r²SCAN predicts that BaSrBiSbO6 (space group R3) has a hole mass (in the ab plane) of 0.99 m_e and a hole mass (along c) of 1.1 m_e.
r²SCAN+rVV10 predicts that TlPbSCl (space group P3m1) has a hole mass (in the ab plane) of 0.77 m_e and a hole mass (along c) of 0.26 m_e.
r²SCAN+rVV10 predicts that triclinic Zn(O<sub>2</sub>)Cl<sub>2</sub> (space group P-1, No. 2) has a hole mass (at 6° from b) of 11 m_e.
r²SCAN+rVV10 predicts that triclinic C<sub>23</sub>H<sub>14</sub>Br<sub>2</sub>O (space group P-1, No. 2) has a hole mass (at 10° from [011]) of 8.4 m_e, a hole mass (at 21° from the normal to the bc plane) of 10 m_e and a hole mass (at 20° from [01−1]) of 48 m_e.
r²SCAN+rVV10 predicts that monoclinic C<sub>5</sub>H<sub>13</sub>ClN<sub>2</sub>O<sub>2</sub> (space group P2<sub>1</sub>, No. 4) has a hole mass (at 3° from a) of 12 m_e, a hole mass (along b) of 17 m_e and a hole mass (at 3° from the normal to the ab plane) of 28 m_e.
r²SCAN+rVV10 gives monoclinic LiCuGeS<sub>3</sub> (space group P2<sub>1</sub>/m, No. 11) a hole mass (along b) of 0.44 m_e and a hole mass (normal to the bc plane) of 13 m_e.
r²SCAN+U predicts that triclinic Li<sub>4</sub>FeW<sub>2</sub>SbO<sub>12</sub> (space group P1, No. 1) has a hole mass (at 2° from [110]) of 1.9 m_e and a hole mass (at 5° from [1−10]) of 8.1 m_e.
r²SCAN gives monoclinic KHC<sub>3</sub>O<sub>2</sub> (space group P2<sub>1</sub>/c, No. 14) a hole mass (at 4° from a) of 14 m_e and a hole mass (at 4° from the normal to the ab plane) of 50 m_e.
r²SCAN+rVV10 predicts that RbSrAs (space group P4/nmm) has a hole mass (in the ab plane) of 1.4 m_e and a hole mass (along c) of 0.87 m_e.
r²SCAN+rVV10 predicts that C5H5N5 (space group P21/c) has a hole mass (along c) of 2.8 m_e and a hole mass (along b) of 4.2 m_e.
r²SCAN+rVV10 predicts that triclinic RbSbS<sub>2</sub> (space group P-1, No. 2) has a hole mass (at 16° from the normal to the ab plane) of 2.6 m_e, a hole mass (at 25° from b) of 7.2 m_e and a hole mass (at 7° from a) of 11 m_e.
r²SCAN predicts that rhombohedral Na<sub>3</sub>AsO<sub>3</sub>S (space group R3c, No. 161) has a hole mass (in the ab plane) of 18 m_e and a hole mass (along c) of 2.3 m_e.
r²SCAN predicts that tetragonal Ac<sub>2</sub>MnO<sub>2</sub>Se<sub>2</sub> (space group P-4m2, No. 115) has a hole mass (in the ab plane) of 2.1 m_e and a hole mass (along c) of 5.9 m_e.
r²SCAN+rVV10 gives triclinic C<sub>13</sub>H<sub>9</sub>ClN<sub>2</sub>O<sub>4</sub> (space group P-1, No. 2) a hole mass (at 22° from the normal to the bc plane) of 14 m_e and a hole mass (at 18° from [11−1]) of 29 m_e.
r²SCAN predicts that K6ZnO4 (space group P63mc) has a hole mass (along c) of 17 m_e.
r²SCAN+rVV10 gives K2Na2TeS (space group P4mm) a hole mass (in the ab plane) of 0.88 m_e.
r²SCAN+U gives orthorhombic Ca<sub>2</sub>CoF<sub>7</sub> (space group Pnma, No. 62) a hole mass (along c) of 18 m_e and a hole mass (along b) of 23 m_e.
r²SCAN+rVV10 predicts that trigonal Nb<sub>3</sub>ICl<sub>7</sub> (space group P3m1, No. 156) has a hole mass (in the ab plane) of 3.8 m_e and a hole mass (along c) of 19 m_e.
r²SCAN+U predicts that trigonal LiVMoF<sub>6</sub> (space group P-31c, No. 163) has a hole mass (in the ab plane) of 32 m_e and a hole mass (along c) of 12 m_e.
r²SCAN+rVV10 predicts that monoclinic KCuInCl<sub>6</sub> (space group C2, No. 5) has a hole mass (at 13° from [10−1]) of 4.1 m_e and a hole mass (at 13° from [101]) of 34 m_e.
r²SCAN+rVV10 gives monoclinic TeOF<sub>2</sub> (space group P2<sub>1</sub>, No. 4) a hole mass (along b) of 1.7 m_e, a hole mass (at 2° from [10−1]) of 2.7 m_e and a hole mass (along [101]) of 6.8 m_e.
r²SCAN predicts that rhombohedral AgPS<sub>2</sub> (space group R-3, No. 148) has a hole mass (in the ab plane) of 2.3 m_e and a hole mass (along c) of 1.5 m_e.
r²SCAN predicts that FeSi4P4 (space group P1) has a hole mass (at 35° from the normal to the ac plane) of 1.4 m_e, a hole mass (at 34° from c) of 2.6 m_e and a hole mass (at 34° from the normal to the bc plane) of 3.2 m_e.
r²SCAN+rVV10 gives monoclinic C<sub>7</sub>H<sub>5</sub>N<sub>3</sub>O (space group P2<sub>1</sub>/c, No. 14) a hole mass (at 16° from the normal to the ab plane) of 2.2 m_e, a hole mass (at 16° from a) of 9.2 m_e and a hole mass (along b) of 12 m_e.